Simulation summary

According to r2SCAN+rVV10, a surface O atom (bonded to N of the adsorbate; 2.3 Å above the adsorbate-free surface's top heavy atom) beside reacted NF3 (split into NO (with O from the slab, with no bond to the surface) and 3 × F (on Al)) on clean α-Al₂O₃(0001) surface (coverage 0.73 × 10¹⁴ cm⁻²) (remark: other products may be lower) has a r(O_surf–N_ads) of 1.09 angstrom.
According to PBEsol at r2SCAN's lattice, a vacancy of Si next to interstitial O in beta-Si3N4 (space group P63/m) (charge -3, Cs symmetry) (remark: the defect has a further local mode, which wasn't calculated) has an O–N bond length at the defect of 1.345 angstrom.
According to r2SCAN+rVV10, an O atom (bonded to N, and to Si of the surface) of intact adsorbed Co(CO)3(NO) on bare CoSi2(111), ending in a Si-Co-Si trilayer (coverage 0.91 per nm²) (remark: at best metastable, as a reacted form is lower) has an O–N bond length of 1.44 angstrom, an O–Si(surf) bond length of 1.76 angstrom and a height relative to the topmost heavy atom of the surface before adsorption of 1.5 angstrom.
At the r2SCAN+rVV10 level, an O atom (bonded to N) of intact adsorbed N2O on clean Si(100)-p(2×2) surface with asymmetric dimers (coverage 0.85 × 10¹⁴ cm⁻²) (remark: at best metastable, as a reacted form is lower) shows an O–N bond length of 1.22 angstrom and a height relative to the topmost heavy atom of the surface before adsorption of 2.3 angstrom.
According to r2SCAN+rVV10, a surface O atom (bonded to N of the adsorbate; 2.3 Å above the adsorbate-free surface's top heavy atom) beside reacted NF3 (split into FNO (with O from the slab, with no bond to the surface), F (on Ga and Zn) and F (on Ga)) on amorphous InGaZnO4 with 6.9 OH per nm² (coverage 0.86 per nm²) (remark: one small patch, and a learned potential made the glass; the surface is metastable, as it has a lower form; other products may be lower) has a r(O_surf–N_ads) of 1.10 angstrom.
According to r2SCAN+rVV10, an O atom (bonded to N) of intact adsorbed NO on Ir(111) slab with a p(2×2) array of O adatoms in threefold fcc positions (¼ monolayer) (coverage 0.98 × 10¹⁴ cm⁻²) has an O–N bond length of 1.15 angstrom and a height relative to the topmost heavy atom of the surface before adsorption of 1.9 angstrom.
According to r2SCAN+rVV10, an O atom (bonded to N) of intact adsorbed NO on bare Ru(0001) (coverage 0.99 per nm²) has an O–N bond length of 1.22 angstrom and a height relative to the topmost heavy atom of the surface before adsorption of 2.5 angstrom.